| compound | symmetry | method | E_f [eV/atom] |
|---|---|---|---|
| Cd5SSe4 | Immm | PET-MAD-S 1.6 (machine-learned potential) | -0.7 |
| HfNbCl6 | Fm-3m | PBEsol | -1.4 |
| TiHfGe2 | P-6m2 | PBE | -0.4 |
| CsV2P2 | I4/mmm | PET-OMat-S (machine-learned potential) | -0.5 |